compound  space group  theory  remark  mean density of states in a window of roughly ±0.2 eV centred on E_F [states/eV per atom]
rock-salt lanthanum monoantimonide  -  rSCAN  doubtful  0.081
MoSb2  Pnnm  LDA  -  0.778